Computed values

## Bi on the Hf sublattice at the 180° domain boundary on (010) in polar orthorhombic Hf₀.₅Zr₀.₅O₂ (Pca2_1, No. 29), wall: locally Pbca with tetragonal pattern reversed and polar layers in register, cation order: alternating planes along c, charge: -1, defect position: (0, 0, 0) in nonpolar parent cell, wall area per defect: 53 Å²
r2SCAN+rVV10 results
shortest bond of Bi (at its best place at the wall): 2.21 Å
Bader charge of Bi (at its best place at the wall): 2.04 e
shortest bond of Bi (in its preferred domain): 2.19 Å
Bader charge of Bi (in its preferred domain): 2.05 e